First-principles data

Within PBEsol, VWGe2Si2 [C2/m] is found to have a formation energy per atom of -0.29 eV atom⁻¹. Within r²SCAN, Ga3Li3SSe5 [Cm] (remark: doubtful: it includes the strain energy of another functional's geometry) is found to have a formation energy per atom of -0.77 eV atom⁻¹. TiTa2Ru3 [P4/mmm] was studied in r²SCAN+SOC, where its formation energy per atom equals -0.52 eV atom⁻¹. Within HSE06, B2CoMo2 [Immm] (remark: doubtful: it includes the strain energy of another functional's geometry) is found to have a formation energy per atom of -0.38 eV atom⁻¹. Within r²SCAN, CuIn2O4 [P4/ncc] (remark: not the ground state) is found to have a formation energy per atom of -1.46 eV atom⁻¹. Within rev-vdW-DF2, P2Se3 [P-3m1] is found to have a formation energy per atom of 0.04 eV atom⁻¹. KAgCdS2 [P2/c] was studied in AM05, where its formation energy per atom equals -0.61 eV atom⁻¹. Within HSE06, CHfMo [Fmmm] is found to have a formation energy per atom of 0.02 eV atom⁻¹. HfO9Pb3Ti2 [P4mm] was studied in PBEsol, where its formation energy per atom equals -2.43 eV atom⁻¹. AlAs2Ga5P4 [P3m1] was studied in WC, where its formation energy per atom equals -0.23 eV atom⁻¹. Ca2O7SY4 [R3m] was studied in r²SCAN+D3(BJ)-ATM, where its formation energy per atom equals -3.48 eV atom⁻¹. Within r²SCAN, N6Nb3Ta2Ti [P3m1] is found to have a formation energy per atom of -1.38 eV atom⁻¹. Within HSE06, CsVP2 [Fd-3m] is found to have a formation energy per atom of -0.39 eV atom⁻¹. Within r²SCAN+D4+SOC, As5B4Ga [Cm] (remark: doubtful: it includes the strain energy of another functional's geometry) is found to have a formation energy per atom of -0.08 eV atom⁻¹. Mg2Cd5S7 [R3m] was studied in r²SCAN+rVV10+SOC, where its formation energy per atom equals -1.08 eV atom⁻¹. PtTa [Pmma] was studied in PET-OMat-S (machine-learned potential), where its formation energy per atom equals -0.64 eV atom⁻¹.